r2SCAN + SOC run on Cl6 Fr2 S1 (#225) finished: valence spin splitting = 0.00 meV, valence spin splitting coefficient α = 0.00 eV Å, conduction spin splitting = 0.00 meV, conduction spin splitting coefficient α = 0.00 eV Å
r2SCAN + SOC run on Cs1 H2 O3 P1 Se1 (#8) finished: valence spin splitting = 0.00 meV, conduction spin splitting = 0.00 meV
r2SCAN + SOC run on C8H10FNO4 (C2) finished: valence spin splitting = 0.00 meV, conduction spin splitting = 0.00 meV
r2SCAN + SOC run on As3 N1 Sr6 (#14) finished: valence spin splitting = 0.00 meV, valence spin splitting coefficient α = 0.00 eV Å, conduction spin splitting = 0.00 meV, conduction spin splitting coefficient α = 0.00 eV Å
r2SCAN + SOC run on lithium lanthanum fluoride (LiLaF4) (#88) finished: valence spin splitting = 0.00 meV, valence spin splitting coefficient α = 0.00 eV Å, conduction spin splitting = 0.00 meV, conduction spin splitting coefficient α = 0.00 eV Å
r2SCAN + SOC run on Al1 Ba3 Cl1 Se4 (#62) finished: valence spin splitting = 0.00 meV, valence spin splitting coefficient α = 0.00 eV Å, conduction spin splitting = 0.00 meV, conduction spin splitting coefficient α = 0.00 eV Å
r2SCAN + SOC run on silver mercury rhodium fluoride (AgHgRhF6) (#163) finished: valence spin splitting = 0.00 meV, valence spin splitting coefficient α = 0.00 eV Å, conduction spin splitting = 0.00 meV, conduction spin splitting coefficient α = 0.00 eV Å
r2SCAN + SOC run on As3 H1 Sr5 (#193) finished: valence spin splitting = 0.00 meV, valence spin splitting coefficient α = 0.00 eV Å, conduction spin splitting = 0.00 meV, conduction spin splitting coefficient α = 0.00 eV Å
r2SCAN + SOC run on lithium rhenium oxide (Li3ReO4) (#13) finished: valence spin splitting = 0.00 meV, valence spin splitting coefficient α = 0.00 eV Å, conduction spin splitting = 0.00 meV, conduction spin splitting coefficient α = 0.00 eV Å
r2SCAN + SOC run on Ce1 Cl1 O4 V1 (#12) finished: valence spin splitting = 0.00 meV, valence spin splitting coefficient α = 0.00 eV Å, conduction spin splitting = 0.00 meV, conduction spin splitting coefficient α = 0.00 eV Å
r2SCAN + SOC run on indium gallium aluminum bromide (InGaAl2Br8) (#164) finished: valence spin splitting = 0.00 meV, valence spin splitting coefficient α = 0.00 eV Å, conduction spin splitting = 0.00 meV, conduction spin splitting coefficient α = 0.00 eV Å
r2SCAN + SOC run on Ca1 F5 Sb1 (#14) finished: valence spin splitting = 0.00 meV, valence spin splitting coefficient α = 0.00 eV Å, conduction spin splitting = 0.00 meV, conduction spin splitting coefficient α = 0.00 eV Å
r2SCAN + SOC run on calcium tin selenide (Ca2SnSe3) (#164) finished: valence spin splitting = 0.00 meV, valence spin splitting coefficient α = 0.00 eV Å, conduction spin splitting = 0.00 meV, conduction spin splitting coefficient α = 0.00 eV Å
r2SCAN + SOC run on silver gold phosphide (AgAuP3) (#12) finished: valence spin splitting = 0.00 meV, valence spin splitting coefficient α = 0.00 eV Å, conduction spin splitting = 0.00 meV, conduction spin splitting coefficient α = 0.00 eV Å
r2SCAN + SOC run on potassium lithium scandium sulfide (KLi2Sc3S6) (#12) finished: valence spin splitting = 0.00 meV, valence spin splitting coefficient α = 0.00 eV Å, conduction spin splitting = 0.00 meV, conduction spin splitting coefficient α = 0.00 eV Å
r2SCAN + SOC run on C6H18N2O6S2Zn (#15) finished: valence spin splitting = 0.00 meV, valence spin splitting coefficient α = 0.00 eV Å, conduction spin splitting = 0.00 meV, conduction spin splitting coefficient α = 0.00 eV Å
r2SCAN + SOC run on Cs2GeI2Br2 (I4/mmm) finished: valence spin splitting = 0.00 meV, valence spin splitting coefficient α = 0.00 eV Å, conduction spin splitting = 0.00 meV, conduction spin splitting coefficient α = 0.00 eV Å
r2SCAN + SOC run on sodium magnesium osmium hydride (NaMg4Os2H13) (#194) finished: valence spin splitting = 0.00 meV, valence spin splitting coefficient α = 0.00 eV Å, conduction spin splitting = 0.00 meV, conduction spin splitting coefficient α = 0.00 eV Å
r2SCAN + SOC run on rubidium sodium thallium bromide (Rb2NaTlBr4) (#10) finished: valence spin splitting = 0.00 meV, valence spin splitting coefficient α = 0.00 eV Å, conduction spin splitting = 0.00 meV, conduction spin splitting coefficient α = 0.00 eV Å
r2SCAN + SOC run on C10H6O6 (#15) finished: valence spin splitting = 0.00 meV, valence spin splitting coefficient α = 0.00 eV Å, conduction spin splitting = 0.00 meV, conduction spin splitting coefficient α = 0.00 eV Å
r2SCAN + SOC run on Th2CBr3 (C2/m) finished: valence spin splitting = 0.00 meV, valence spin splitting coefficient α = 0.00 eV Å, conduction spin splitting = 0.00 meV, conduction spin splitting coefficient α = 0.00 eV Å
r2SCAN + SOC run on rubidium lithium magnesium fluoride (RbLi2Mg2F7) (#139) finished: valence spin splitting = 0.00 meV, valence spin splitting coefficient α = 0.00 eV Å, conduction spin splitting = 0.00 meV, conduction spin splitting coefficient α = 0.00 eV Å
r2SCAN + SOC run on rubidium sodium magnesium phosphide (RbNaMg2P2) (#99) finished: valence spin splitting = 0.00 meV, conduction spin splitting = 0.00 meV
r2SCAN + SOC run on Cs1 K1 O3 Te1 (#164) finished: valence spin splitting = 0.00 meV, valence spin splitting coefficient α = 0.00 eV Å, conduction spin splitting = 0.00 meV, conduction spin splitting coefficient α = 0.00 eV Å